First-principles data

Within LC-ωPBE, Br substituting for Cl in CsClF2 (space group C2/m) (1 in 8) is found to have a computed widest gap near the Fermi level of 11.34 eV and a computed gap between filled and empty levels of 11.34 eV.

Within HSE06, As substituting for S (next to 1 Hf) in Ba2HfOS3 (space group Immm) (1 in 15) (remark: doubtful: it includes the strain energy of another functional's geometry) is found to have a substitution energy of 2.96 eV.

Within LDA, La3NiInS7 (space group #173) (remark: not the ground state; doubtful: it includes the strain energy of another functional's geometry) is found to have a formation energy of -1.62 eV per atom.

Within N12, RbMg4Sb3 (space group #166) is found to have a computed widest gap near the Fermi level of 0.451 eV and a computed gap between filled and empty levels of 0.451 eV.

Within HSE12s, Au2Sb (space group #194) is found to have a computed band gap of 0.00 eV.

Within r2SCAN, Ti4TaAl5 (space group P4/mmm) is found to have a lattice constant a of 2.814 Å, a lattice constant c of 20.39 Å, a density of 5.218 g/cm³, a mean distance to the nearest neighbour of 2.814 Å and a shortest distance between two atoms of 2.814 Å.

TiTaNb2N4 (110) (space group #99) (4.3 Å thick film) was studied in HSE06, where its density of states within about 0.2 eV of the Fermi level equals 0.395 states/eV per atom.

Within HSE06, AcLaTl2Te2Se2 (space group #10) is found to have a shear modulus (Hill average) of 17.40 GPa, a Young's modulus (Hill average) of 43.71 GPa, an energy of mixing from AcLaTl2Se4 and AcLaTl2Te4 in the P2/m structure of 28.82 meV/atom, a Poisson's ratio (Hill average) of 0.257, a longitudinal speed of sound in a polycrystal of 2.821 km/s and a transverse speed of sound in a polycrystal of 1.615 km/s.

Within PBEsol, Ca3YZr2N6 (space group C2/m) is found to have a density of states within about 0.4 eV of the Fermi level of 0.566 states/eV per atom, a shear modulus (Hill average) of 100.2 GPa, a Young's modulus (Hill average) of 247.7 GPa, a Poisson's ratio (Hill average) of 0.235, a longitudinal speed of sound in a polycrystal of 7.713 km/s and a transverse speed of sound in a polycrystal of 4.537 km/s.

Zinc incorporated on the gold sublattice (site 4 of 5) in MgAu14Cu (space group #123) (1 of 28 replaced) was studied in vdW-DF2 (remark: doubtful: it includes the strain energy of another functional's geometry), where its substitution energy equals -0.29 eV.

Within HSE06, Cl substituting for S (site 1 of 2) in Ag2In2S3Se (space group C2) (1 in 12) is found to have a computed widest gap near the Fermi level of 1.255 eV and a computed gap between filled and empty levels of 0.000 eV.

Germanium incorporated on the gallium sublattice (next to 1 As and 3 Sb) in ordered In0.25Ga0.75As0.75Sb0.25 (space group #156) (1 of 12 replaced) was studied in r2SCAN (remark: doubtful), where its substitution energy equals 1.11 eV.